First-principles data

We ran r2SCAN+rVV10 on one tungsten adatom on a 1×1 commensurate platinum overlayer two atomic layers thick on Ru(0001) (remark: the adatom is metastable, as it's lower once it enters or rearranges the surface; the added element's arrangement is assumed) and found that its adatom–Pt bond length (shortest) at the most stable site is 2.32 angstrom, its height above the topmost atom of the clean surface at the most stable adsorption site is 1.75 angstrom, its Bader charge at the most stable site is 1.07 e and its adatom spin moment magnitude (Hirshfeld) at the preferred adsorption site is 0.00 μ_B.